DFT results

Crystal; Space group; Theory; Result
Ti2TaSn; Cmcm; DFT-r2SCAN; DOS at E_F with SOC 0.87 per eV per atom
BaMg2Au2Ga2; R-3m; DFT-r2SCAN; DOS at E_F with SOC 0.60 per eV per atom
Tl3CaCu2F9; P-3m1; DFT-r2SCAN; DOS at E_F with SOC 0.10 per eV per atom
Zr3PtAl3Si2; P-62m; DFT-r2SCAN; "DOS at E_F with SOC 0.63 per eV per atom; cohesive energy including spin-orbit coupling 5.52 eV per atom"
A15 Zr3Au; -; DFT-r2SCAN; DOS at E_F with SOC 0.91 per eV per atom
BaLaAu2Sn2; P-3m1; DFT-r2SCAN; DOS at E_F with SOC 0.42 per eV per atom
Rb3U3TiS8; R-3m; r2SCAN+rVV10; DOS at E_F with SOC 0.32 per eV per atom
Rb2PaWO6; Fm-3m; DFT-r2SCAN; DOS at E_F with SOC 0.44 per eV per atom
Ta2Nb3W3; Immm; DFT-r2SCAN; "DOS at E_F with SOC 0.79 per eV per atom; cohesive energy including spin-orbit coupling 7.13 eV per atom"
Ba6Pt2CuBr3; C2/m; r2SCAN+rVV10; DOS at E_F with SOC 0.68 per eV per atom
Zr2GaSn; P21/m; DFT-r2SCAN; DOS at E_F with SOC 0.42 per eV per atom
Y7Al2Te2; Imm2; DFT-r2SCAN; DOS at E_F with SOC 0.46 per eV per atom
TiCrSb; Pnma; DFT-r2SCAN; DOS at E_F with SOC 0.28 per eV per atom
TaNb2Ga; P4/mmm; DFT-r2SCAN; DOS at E_F with SOC 0.42 per eV per atom
ScZnGaSn; Pmmm; DFT-r2SCAN; DOS at E_F with SOC 0.41 per eV per atom
TiTa3; Fm-3m; DFT-r2SCAN; "DOS at E_F with SOC 1.38 per eV per atom; cohesive energy including spin-orbit coupling 6.75 eV per atom"
TiSnAs; P4/nmm; DFT-r2SCAN; DOS at E_F with SOC 0.58 per eV per atom
Hf2Rh5Al; Pbam; DFT-r2SCAN; "DOS at E_F with SOC 0.54 per eV per atom; cohesive energy including spin-orbit coupling 6.25 eV per atom"
AgIn2GaSn; P4/nmm; DFT-r2SCAN; DOS at E_F with SOC 0.40 per eV per atom
Ca2MgAu2Ga3; Cm; DFT-r2SCAN; DOS at E_F with SOC 0.41 per eV per atom
Sc8CTe4Se3; R-3m; DFT-r2SCAN; DOS at E_F with SOC 0.40 per eV per atom
Pd4Ag7Au; P-1; DFT-r2SCAN; DOS at E_F with SOC 0.31 per eV per atom
WCr5; Cmmm; DFT-r2SCAN; "DOS at E_F with SOC 0.18 per eV per atom; cohesive energy including spin-orbit coupling 4.07 eV per atom"
Ca2ScZrBi4; P2/m; r2SCAN+rVV10; DOS at E_F with SOC 0.25 per eV per atom